Computed values

one-shot HSE06 on r2SCAN+rVV10 orbitals and geometries gives a freestanding ZrO2 membrane with (010) faces and 6 cation layers, derived from the polar oIII polymorph (Pca2_1) (polar axis c, with 2 HF taken up on each face per 27 Å² cell) (remark: not checked against measurements; the bare film is only metastable) a [E(slab + n HF) − E(bare slab) − n E(HF)]/n of -2.153 eV. LDA on r2SCAN+rVV10 geometries gives a free-standing (100) film of 6 cation layers cut from antipolar orthorhombic (Pbca) Hf0.5Zr0.5O2 (indexed on a 10.0 × 5.2 × 5.1 Å cell, Hf and Zr in alternate planes, with 1 × (O added as a peroxide) on each face per 27 Å² cell) (remark: not checked against measurements; the bare film is only metastable) a reaction energy per O added to the bare film as a peroxide from O2 (negative if favourable) of -0.025 eV. PBEsol on r2SCAN+rVV10 geometries gives a freestanding HfO2 membrane with (010) faces and 6 cation layers, derived from the polar oIII polymorph (Pca2_1) (polar axis c, with 4 H2O taken up on each face per 26 Å² cell) (remark: the same calculation in r2SCAN+rVV10 missed its lab check; the bare film is only metastable) a [E(slab + n H2O) − E(bare slab) − n E(H2O)]/n of -1.241 eV.